Calculated properties

We ran DD-RSH-CAM on Ga replacing Ti in rhombohedral BaTiO₃ and found that its distance from the Ga atom to its nearest neighbour, O (charge +1) is 1.85 Å, its displacement of the Ga atom from the lattice site (charge +1) is 0.23 Å, its distance from the Ga atom to its nearest neighbour, O (charge 0) is 1.96 Å, its displacement of the Ga atom from the lattice site (charge 0) is 0.23 Å, its distance from the Ga atom to its nearest neighbour, O (charge -1) is 1.98 Å and its displacement of the Ga atom from the lattice site (charge -1) is 0.06 Å.
We ran DFT-HSE06 on Ga replacing Ta in B-Ta₂O₅ and found that its distance from the Ga atom to its nearest neighbour, O (charge 0) is 1.84 Å, its displacement of the Ga atom from the lattice site (charge 0) is 0.24 Å, its distance from the Ga atom to its nearest neighbour, O (charge -1) is 1.92 Å, its displacement of the Ga atom from the lattice site (charge -1) is 0.17 Å, its distance from the Ga atom to its nearest neighbour, O (charge -2) is 1.88 Å and its displacement of the Ga atom from the lattice site (charge -2) is 0.08 Å.
We ran DD-RSH-CAM on Ga replacing Ti in macedonite (PbTiO₃) (remark: this charge state isn't settled) and found that its distance from the Ga atom to its nearest neighbour, O (charge +1) is 1.87 Å, its displacement of the Ga atom from the lattice site (charge +1) is 0.13 Å, its distance from the Ga atom to its nearest neighbour, O (charge -1) is 1.82 Å and its displacement of the Ga atom from the lattice site (charge -1) is 0.09 Å.
We ran DD-RSH-CAM on Ga replacing Sn in rutile SnO₂ and found that its distance from the Ga atom to its nearest neighbour, O (charge +1) is 1.86 Å, its displacement of the Ga atom from the lattice site (charge +1) is 0.34 Å, its distance from the Ga atom to its nearest neighbour, O (charge 0) is 1.91 Å, its displacement of the Ga atom from the lattice site (charge 0) is 0.20 Å, its distance from the Ga atom to its nearest neighbour, O (charge -1) is 2.02 Å and its displacement of the Ga atom from the lattice site (charge -1) is 0.00 Å.